Formula, Symmetry, Method, Result
SrCaAg4Al4, Imma, PET-MAD-S 1.6 (machine-learned potential), isotropic shear modulus μ (Hill approximation) 21.82 GPa; Young's modulus E in the Hill approximation 58.59 GPa; Γ-point frequency of the computational cell's topmost phonon branch 269.8 cm⁻¹; mixing energy relative to SrAg2Al2 and CaAg2Al2 in the P4/nmm structure 2.939 meV per atom; isotropic Poisson ratio (VRH) 0.342; vL (polycrystal) 4.194 km/s
CuCo2NbTa2, I4/mmm, MACE-MPA-0 (machine-learned potential), isotropic shear modulus μ (Hill approximation) 50.46 GPa; Young's modulus E in the Hill approximation 138.2 GPa; Γ-point frequency of the computational cell's topmost phonon branch 199.3 cm⁻¹; mixing energy relative to Ta3Co2Cu and Nb3Co2Cu in the P4/mmm structure -14.16 meV per atom; isotropic Poisson ratio (VRH) 0.369; vL (polycrystal) 4.472 km/s
AlIn5As2P4, P1, PET-OMAD-S (machine-learned potential), isotropic shear modulus μ (Hill approximation) 29.26 GPa; Young's modulus E in the Hill approximation 76.01 GPa; Γ-point frequency of the computational cell's topmost phonon branch 397.6 cm⁻¹; mixing energy relative to In5AlAs6 and In5AlP6 in the R3 structure 1.767 meV per atom; isotropic Poisson ratio (VRH) 0.299; HV (empirical estimate) 4.419 GPa
Sc3AlTe6, R-3, SevenNet-l3i5 (machine-learned potential), isotropic shear modulus μ (Hill approximation) 19.21 GPa; Young's modulus E in the Hill approximation 49.12 GPa; elastic tensor component C11 61.21 GPa; elastic tensor component C12 23.34 GPa; elastic tensor component C13 26.17 GPa; elastic tensor component C33 58.78 GPa